DFT results

Within ωB97X-D3(BJ), the transition state for the gas-phase protolysis reaction Pt(CH2CHCH2)2 + CH3OH → Pt(CH2CHCH2)(CH3O) + CH3CHCH2 (singlet path) is found to have a Pt-C distance (breaking bond) of 2.21 Å, a Pt-C Mayer bond order (breaking bond) of 0.75, a H-O distance (breaking bond) of 1.26 Å, a H-O Mayer bond order (breaking bond) of 0.37, a Pt-O distance (forming bond) of 2.06 Å and a Pt-O Mayer bond order (forming bond) of 0.45.
Within CCSD(T)//ωB97X-D3(BJ), the gas-phase dissociation BMe(OtBu) → BMe + OtBu (remark: not checked against measurements) is found to have a bond dissociation energy at 0 K of 4.67 eV.
Within rev-vdW-DF2, the reaction Co(CH2CHCH2)* → Co* + CH2CHCH2* on Si-terminated CoSi2(111) (remark: this method missed its lab check) is found to have an activation barrier from the adsorbed reactant of 0.94 eV.
The point defect Si_{i} in alpha-As2Te3 was studied in DD-RSH-CAM (remark: a lower state may be missing; the guest may have taken a host atom's site; a further charge may be stable; this method missed its lab check), where its lowest stable charge equals 0.00 e.
Within LDA, a 4-layer stack of BN in Ab Ca Bc Cb stacking (sites lettered from the bottom, anions in capitals) (remark: not checked against measurements; the LDA lacks long-range dispersion) is found to have an interlayer binding energy (per interface) of 10.21 meV/Å².
Within DD-PBE0 on HSE06 geometries, the C_{N}-V_{N} complex in wurtzite AlN (charge +3, spin 1/2, about Cs symmetry, nucleus: Al with 3 N at 1.88 to 1.89 Å and 1 C at 1.93 Å, 1.93 Å from the atom with the most spin) (remark: the isotropic part lacks core polarization) is found to have an isotropic ²⁷Al hyperfine coupling a of -25.3 MHz and an axial ²⁷Al hyperfine coupling b (A∥ = a + 2b) of -0.23 MHz.
Within HSE06, the Mg_{Si}-H_{i} complex in low quartz (SiO2) (net spin 1 μB at charge 0 and 0 μB at charge -1) (remark: other motions may carry the capture; the carrier moves to other atoms on the way, and a lower barrier may exist; one vibration describes it poorly; such barriers missed their lab check, and real ones can be far lower) is found to have a Marcus capture barrier (hole capture at charge -1) of 0.08 eV.
Within PBEsol, the step along [1-210] (that of faces tilted towards (10-10)) on the (10-11) surface of Ru (P63/mmc) (unreconstructed, terrace ending in a close pair of planes, one layer high, from the vicinal (20-21) surface with terraces 8.5 Å wide, lowest-energy edge termination in PBEsol, whose least coordinated atom is Ru with 8 neighbours) (remark: such dipoles came out smaller than the few measured ones) is found to have a step dipole moment per period (positive if it lowers the work function) of 0.058 D.
Within HISS + one-dimensional multiphonon theory with HSE06 coupling, N on Ga's site in wurtzite GaN (P63mc) (net spin 1 μB at charge +1 and 0 μB at charge 0) (remark: other routes probably dominate; depends on where the coupling is taken; such values missed their lab check badly, and real capture can be far faster) is found to have a direct multiphonon capture cross-section at 300 K (electron capture at charge +1) of 2.6e-21 cm².
Within DD-r²SCAN, the As_{Si}-C_{Si} complex in diamond cubic Si (Fd-3m) (in its lowest form at each charge) (remark: the pair may not be bound) is found to have a lowest principal value of the elastic dipole (positive if it expands the crystal) (charge +1, Fermi level at the valence band top) of -13.4 eV, a middle principal value of the elastic dipole (positive if it expands the crystal) (charge +1, Fermi level at the valence band top) of -13.4 eV and a highest principal value of the elastic dipole (positive if it expands the crystal) (charge +1, Fermi level at the valence band top) of -11.9 eV.
Shear displacement of 1/3[-12-10] across the (10-10) slip plane in Os (P6_3/mmc) (under 3% tensile strain along the plane's normal, counting the work against that constant stress) was studied in r2SCAN, where its slip vector length equals 2.738 Å.
Within PBEsol, the band of the Ge-H stretch of GeH bonded to three Ge (one mode per cell) at the reacting site before the step PH3(g) → PH2* + H* (at two bonded surface atoms (bare Ge and bare Ge)) on otherwise H-covered Ge(110) (1.4 nm² cell) is found to have a mean length of the stretching bonds of 1.558 Å.